Cd4 Cs2 K1 P4 Rb1 (space group #12); rSCAN (remark: doubtful: it includes the strain energy of another functional's geometry); energy of mixing from CsKCd2P2 and CsRbCd2P2 in the P-3m1 structure: 1.956 meV/atom